First-principles data

Within PBEsol, Th2PPo (space group No. 166) is found to have a phonon-limited resistivity along the most conductive direction at 300 K of 18.73 μΩ-cm, a resistivity anisotropy ρ_max/ρ_min of 8.68, a ρph(77 K) from Ziman's resistivity formula of 5.39 μΩ-cm, a phonon-limited temperature coefficient of resistivity α (300 K) of 0.35 % per K, a Drude relaxation time at 300 K of 14.2 fs and a Drude plasma frequency ωp from PBEsol of 3.60 eV. BaCaAu2 (space group Pmmn) was studied in PBEsol, where its phonon-limited resistivity along the most conductive direction at 300 K equals 16.20 μΩ-cm, its resistivity anisotropy ρ_max/ρ_min equals 3.33, its ρph(77 K) from Ziman's resistivity formula equals 5.19 μΩ-cm, its phonon-limited temperature coefficient of resistivity α (300 K) equals 0.34 % per K, its Drude relaxation time at 300 K equals 15.3 fs and its Drude plasma frequency ωp from PBEsol equals 3.69 eV. Within PBEsol, MgRh2Al (space group No. 225) is found to have a phonon-limited resistivity along the most conductive direction at 300 K of 2.90 μΩ-cm, a resistivity anisotropy ρ_max/ρ_min of 1.00 and an electrical resistivity of a square nanowire 8 nm wide at 300 K of 15.8 μΩ-cm. Within PBEsol, LaNiP (space group No. 187) is found to have a phonon-limited resistivity along the most conductive direction at 300 K of 39.17 μΩ-cm, a resistivity anisotropy ρ_max/ρ_min of 2.07 and an electrical resistivity of a square nanowire 8 nm wide at 300 K of 66.6 μΩ-cm.